First-principles data

wet-etch step in which HF in water breaks the In-O bond of the In$_{2}$O$_{3}$ cluster model InF$_{2}$(H$_{2}$O)-OIn(OH)$_{2}$(H$_{2}$O), 3 additional explicit water molecules, 1 M etchant, pathway in which the metal first binds the incoming group
functional: r2SCAN-D4/SMD//B3LYP-D4
remark: this method missed its lab check; the change with temperature is unreliable; the metal has fewer neighbors than in many solids, so may react far more easily than its film; the metal may hold too few waters; ωB97M-V's barriers on metals are below measured ones; forms with a further bridge, which can be much lower, were left out
log10 of the Eyring rate per bond in s⁻¹ (80 °C, 1 mol/L of etchant): 5.9